First-principles data

Task: estimate the r2SCAN+rVV10 shifted to the HSE06 gap result for rhombohedral NaSmSe2 in R-3m.
Answer: real part of the refractive index at 589 nm with the electric field perpendicular to c 2.60 and nc(589 nm) 2.42

Task: estimate the r2SCAN shifted to the HSE06 gap result for monoclinic SnIrTe in P21.
Answer: 589 nm refractive index along an indicatrix axis inclined at 24° to a 4.56, refractive index for 589 nm light polarised parallel to the b-axis 4.78 and refractive index at 589 nm at 49° to the c axis 4.79

Q: What does r2SCAN shifted to the HSE06 gap give for K3LiZr3S8 in R-3m?
A: The real part of the refractive index at 589 nm with the electric field perpendicular to c is 2.95 and the nc(589 nm) is 2.43.

Task: estimate the r2SCAN+rVV10 shifted to the HSE06 gap result for triclinic C6H6N4O3Pb in P-1.
Answer: 589 nm refractive index along an indicatrix axis inclined at 40° to a 1.76, refractive index at 589 nm at 28° to the c axis 1.95 and refractive index at 589 nm for light polarized at 21° to b 2.24

Q: What does r2SCAN+rVV10 shifted to the HSE06 gap give for C6H6S5 in P21/c?
A: The 589 nm refractive index along an indicatrix axis inclined at 31° to a is 1.90, the refractive index for 589 nm light polarised parallel to the b-axis is 2.20 and the refractive index at 589 nm at 30° to the c axis is 2.48.

Q: What does r2SCAN+rVV10 shifted to the HSE06 gap give for orthorhombic C15H11NS in Cmc21?
A: The refractive index for 589 nm light polarised parallel to the a-axis is 2.13, the refractive index for 589 nm light polarised parallel to the b-axis is 2.07 and the nc(589 nm) is 1.69.

Q: What does r2SCAN+U shifted to the HSE06 gap give for dittmarite-type KMnPO4·H2O?
A: The refractive index for 589 nm light polarised parallel to the a-axis is 1.62, the refractive index for 589 nm light polarised parallel to the b-axis is 1.61 and the nc(589 nm) is 1.63.

Q: What does r2SCAN+rVV10 shifted to the HSE06 gap give for orthorhombic Na3PaSe4 in Cmmm?
A: The refractive index for 589 nm light polarised parallel to the a-axis is 2.37, the refractive index for 589 nm light polarised parallel to the b-axis is 2.73 and the nc(589 nm) is 2.68.